First-principles data

## Mo (space group Im-3m), W_Mo-C_i pair, 2.18 Å pair in a 108-site cell, 4 host atoms common to both first shells, C–Mo coordination number 5
r2SCAN results
excess relaxation volume of the pair over the two separated defects combined: -0.1 Å^3
maximum host-atom displacement: 0.37 Å
W Bader charge: 0.12 e
minimum W-Mo distance: 2.75 Å
off-center displacement of W: 0.06 Å
C Bader charge: -1.51 e